PBEsol run on ordered Sc0.25Ga0.25Al0.5N (Cm, monoclinic), -3% [001] uniaxial strain, lateral dimensions fixed finished: strain energy = 10.05 meV/atom, σ (uniaxial, tension positive) = -8.931 GPa
mTASK run on Sr5AsP7 (Cm, monoclinic) finished: harmonic average of the effective mass of holes over crystal directions = 0.809 m0